First-principles data

SnGe4Pb in #44, P = 3 GPa by r2SCAN → lattice parameter a 4.212 Å, lattice parameter b 4.129 Å, unit-cell parameter c 18.17 Å, mass density 6.477 g/cm^3, mean nearest-neighbour distance 2.523 Å, mean Pb-site bond distance (CN = 4) 2.732 Å
NaCl (table salt) in #194 by r2SCAN → lattice parameter a 4.721 Å, unit-cell parameter c 5.574 Å, mass density 1.804 g/cm^3, mean nearest-neighbour distance 2.726 Å, average bond length from Na to its 5 closest atoms 2.750 Å; vs measured: NaCl (rocksalt, Fm-3m): density = 2.164 g/cm³ (single crystal)